According to PBEsol on r2SCAN geometries, V migration by the vacancy mechanism in VN (P-6m2) (self-diffusion, rich limits set by the pure elements or spontaneous vacancies, ignoring other compounds) (remark: the same calculation in r2SCAN missed its lab check; diffusion in real samples may be far faster) has a V-rich activation energy for diffusion via equilibrium vacancies of 7.58 eV and a N-rich activation energy for diffusion via equilibrium vacancies of 4.82 eV.
According to r2SCAN+rVV10, a freestanding HfO2 membrane with (100) faces and 6 cation layers, derived from the monoclinic P21/c polymorph (1 H2O adsorbed on each surface per 27 Å² cell) (remark: the same calculation in HSE06 missed its lab check; sensitive to the arrangement of H; the k-mesh can miss a band edge) has an IP (bulk VBM, average of both sides) of 6.93 eV.
According to rev-vdW-DF2//r2SCAN+rVV10, the etch step *MoO + *O → MoO2(g) (the Mo is an adatom, and takes O from the terrace) on O-covered Mo(110) (3.6 O atoms per nm² on the terrace) (A = 1.12 nm² per surface cell) (remark: not checked against measurements) has an energy barrier of 0.33 eV and a barrier for the reverse step, starting from the adsorbed products of 0.51 eV.
At the ωB97M-V/SMD//B3LYP-D4 level, the first transition state in the aqueous cleavage of the Si-O bond of Si(NHSiH3)2(OH)-OSiH3 (a cluster model of silicon oxynitride) by HF (3 further explicit waters, etchant at 1 mol/L, associative path; at this point: Si-F forms and 2 H transfers) shows a Si-O Wiberg bond order (bond to the leaving group) of 0.60, a partial charge on the central Si from IAO population analysis of 1.81 e, an IAO charge on the leaving O of -1.02 e and a Wiberg bond index (WBI) for the incipient Si–F bond of 0.21.
According to rev-vdW-DF2, N2 on Al-terminated θ-CuAl2(001) (remark: the surface itself rearranges) has a ZPE change on adsorption of 0.04 eV, a total net Bader charge summed over the adsorbate atoms of -2.58 e, a ΔΦ (after minus before adsorption) at one adsorbate per 1.46 nm² of 0.12 eV and a highest-frequency harmonic mode of the adsorbate of 899 cm^-1.
At the DFT-HSE06 level, wurtzite ZnO with 2.08% uncompensated vacancies on the oxygen sublattice (σ = 0, Zn48O47 supercell) (remark: not checked against measurements) shows an a lattice parameter of 3.242 Å and a c-axis length of 5.209 Å.
According to DFT-r2SCAN, a suspended 0.48 nm diameter [111]-oriented nanowire of copper (Fm-3m, no. 225) (10 atoms in one repeat length) (remark: not checked against measurements; partly reconstructed from the ideal cut) has an energy per atom relative to the bulk crystal at 0 K of 1.134 eV per atom and a surface excess energy based on nominal area at 0 K of 1.93 J/m^2.
At the detailed balance with unit sticking on optB88-vdW//rev-vdW-DF2 level, HCl adsorbed on Si-terminated Mo3Si(110) (remark: the same calculation in rev-vdW-DF2 missed its lab check on binding energies) shows a log10 of the rate constant for desorption in s⁻¹ at 200 °C of 11.5, a log10 of the rate constant for desorption in s⁻¹ at 300 °C of 11.9 and a log10 of the rate constant for desorption in s⁻¹ at 400 °C of 12.2.